Ba$_{2}$MgCu$_{3}$As$_{4}$ [P$\bar{4}$m2, tetragonal], neutral As vacancy (site 2 of 3), 30-atom supercell, referenced to the pure elements | HSE (remark: doubtful: it includes the strain energy of another functional's geometry) | formation energy E$_{f}$: 0.61 eV